Simulation summary

## Sc4CoAl3 (P4/mmm), Ir substituting for Co, 1 in 4
vdW-DF2 results
average DOS within approximately ±0.4 eV of the Fermi level: 0.500 states/eV per atom
spin polarization near the Fermi level: 7.59 %
total spin moment m_s of the cell: 2.344 μB
maximum atom-resolved spin moment: 1.040 μB

## Sr2Ir5Ge4 (Fmmm), neutral Ir vacancy (site 2 of 3), 33-atom cell
BEEF-vdW results
average DOS within approximately ±0.4 eV of the Fermi level: 0.404 states/eV per atom

## Zr₅In(010) surface (Cmmm), slab thickness = 6.8 Å
GGA-PBEsol results
WF: 3.99 eV

## Rb₂LiRhH₆(112̄0) surface (P3̄m1), slab thickness = 8.9 Å
LDA results
ionization potential (IP): 4.52 eV

## LaSc₂Zn (P4/mmm), neutral La on the Sc site, 32-site supercell, all Δμ = 0 relative to the elemental phases
GGA-PBEsol results
energy of formation: 0.14 eV

## Gd₃Cu₃Sb₄ (I4̄3d), Si on the Sb site, 1 out of 16
r²SCAN results
remark: doubtful
total spin moment m_s of the cell: 84.75 μB
maximum atom-resolved spin moment: 7.071 μB

## Mg₂Cd₃Se₃Te₂ (Cm), neutral Te on the Se site (site 3 of 3), 30-site supercell, all Δμ = 0 relative to the elemental phases
LDA results
remark: doubtful: it includes the strain energy of another functional's geometry
energy of formation: 0.31 eV

## Ca₂CoCu₂O₅ (Cmmm)
GGA-PBEsol results
net spin moment: 0.25 μB/atom

## VNi (P4/mmm), (110) surface, 10.6 Å film
HSE06 results
average DOS within approximately ±0.2 eV of the Fermi level: 0.713 states/eV per atom

## Zr₄C₂TeSe (P6̄m2), Sn on the Zr site (site 1 of 2), 1 out of 16
PET-OMAD-S (machine-learned potential) results
substitution energy E_sub: 4.84 eV

## Y₂Ir₄NiGa₃ (C222)
GGA-PBEsol results
average DOS within approximately ±0.4 eV of the Fermi level: 0.656 states/eV per atom

## La5Ag2Sb (I4/mcm), neutral La vacancy (12-fold site), 32-atom cell
r²SCAN results
average DOS within approximately ±0.4 eV of the Fermi level: 1.160 states/eV per atom

## BaCaCoN2 (C2/m), S substituting for N (5-fold site), 25% S
LDA results
average DOS within approximately ±0.4 eV of the Fermi level: 0.581 states/eV per atom
spin polarization near the Fermi level: -19.39 %
total spin moment m_s of the cell: 1.403 μB
maximum atom-resolved spin moment: 0.564 μB

## BiAsSe₃ (R3m)
r²SCAN results
effective mass of electrons: 0.21 m_0

## HfZrBiSb (P3̄m1)
GGA-PBEsol results
K_0: 98 GPa

## TaW3MoN5 (P3m1), P substituting for N (site 1 of 5), 1 in 20
r2SCAN+D3(BJ)-ATM results
substitution energy E_sub: 1.29 eV

## scheelite-type yttrium vanadate (I4₁/a), neutral vanadium on the Y site, periodic cell with 24 atoms
r2SCANh results
theoretical HOMO-LUMO energy gap ΔE_HL: 2.295 eV
total spin moment m_s of the cell: 2 μB

## copper aluminium ditelluride (Pm), 2D slab, number of layers: 1
r2SCAN+D3(BJ)+SOC results
ionization potential (IP): 4.57 eV

## La₆TaO₁₂ (R3̄)
GGA-PBEsol results
average DOS within approximately ±0.4 eV of the Fermi level: 0.845 states/eV per atom

## Ba₃Sr₂SnS₆ (C2)
r²SCAN results
alloy formation enthalpy from the C2/m parent compounds Ba₅SnS₆ and Sr₅SnS₆: 6.527 meV per atom

## orthorhombic dichromium boride
r²SCAN results
average DOS within approximately ±0.4 eV of the Fermi level: 0.764 states/eV per atom

## MgPb4S5 (C2/m), Sb substituting for Pb (site 1 of 2), 1 in 12
LDA results
remark: doubtful: it includes the strain energy of another functional's geometry
substitution energy E_sub: 1.48 eV

## Cs₄HgP₂(112̄0) surface (R3̄m), slab thickness = 6.1 Å
SevenNet-l3i5 (machine-learned potential) results
E_surf: 0.05 J/m2

## AgAl₇(112̄0) surface (R3̄m), slab thickness = 7.2 Å
HSEsol results
average DOS within approximately ±0.2 eV of the Fermi level: 0.326 states/eV per atom